Crystal & Case & Functional & Result \\
\hline
gaseous IrOCl & name: chlorooxoiridium & ωB97M-V//ωB97X-D3(BJ) & Ir 6s weight in the hole orbital created by vertical ionization 44 %; Ir 5d weight in the hole orbital created by vertical ionization 39 %; O 2p weight in the hole orbital created by vertical ionization 15 %; r.m.s. radius of the orbital that loses an electron on vertical ionisation 1.4 Å \\
gaseous Ir(CO)(NH3) & name: ammine(carbonyl)iridium & ωB97M-V//ωB97X-D3(BJ) & Ir 6s weight in the hole orbital created by vertical ionization 50 %; Ir 5d weight in the hole orbital created by vertical ionization 46 %; r.m.s. radius of the orbital that loses an electron on vertical ionisation 1.5 Å \\